First-principles data

DFT (r2SCAN) gives TiVO4 (Pnc2) (-2% uniaxial strain along [001]) a net magnetic moment of 0.17 μB per atom.